Computed values

At the DFT (PBEsol) level, Cd_Ni in Fe2PtNiN (space group P4/mmm, No. 123) (sublattice concentration 1/6) shows a ΔE_sub of 1.5 eV.
According to DFT (LDA), Re substituting for Sn in stannite Cu2ZnSnS4 (1 in 5) (remark: doubtful: it includes the strain energy of another functional's geometry) has a ΔE_sub of 2.0 eV.
At the vdW-DF level, In_Al in Y2Cu4AlGe3 (space group P-4m2, No. 115) (sublattice concentration 1/4) (remark: doubtful: it includes the strain energy of another functional's geometry) shows a ΔE_sub of 1.0 eV.
At the MACE-MPA-0 (machine-learned potential) level, Sb_Fe in iron disilicide (space group P4/mmm, No. 123) (sublattice concentration 1/8) shows a ΔE_sub of 5.9 eV.
According to BLYP, Y_K in KCu4S3 (space group P4/mmm, No. 123) (sublattice concentration 1/4) (remark: doubtful: it includes the strain energy of another functional's geometry) has a ΔE_sub of -0.8 eV.
According to r²SCAN+rVV10, Cu_Si in cadmium silicon phosphide (space group I-42d, No. 122) (sublattice concentration 1/10) (remark: doubtful) has a ΔE_sub of 2.6 eV.
At the AM05 level, Ga_Ge in Hf2Ge (space group I4/mcm, No. 140) (sublattice concentration 1/8) (remark: doubtful: it includes the strain energy of another functional's geometry) shows a ΔE_sub of 0.7 eV.
According to DFT (r2SCAN), Zn_Cu in LaCuCdAs2 (space group P3m1, No. 156) (sublattice concentration 1/6) has a ΔE_sub of 0.2 eV.
According to DFT (PBEsol), Cr_Mn in sodium permanganate (space group P21/c, No. 14) (sublattice concentration 1/4) has a ΔE_sub of -0.1 eV.
At the WC level, Pd_Pt in Pt2NiCu3 (space group C2/m, No. 12) (sublattice concentration 1/12) (remark: doubtful: it includes the strain energy of another functional's geometry) shows a ΔE_sub of 0.2 eV.
According to SevenNet-l3i5 (machine-learned potential), Pt_Sn in strontium orthostannate (space group P42/ncm, No. 138) (sublattice concentration 1/4) has a ΔE_sub of 3.7 eV.
At the DFT (r2SCAN) level, Ta_Zr (16-fold site) in ZrCuAl2 (space group C2/m, No. 12) (sublattice concentration 1/9) shows a ΔE_sub of 0.8 eV.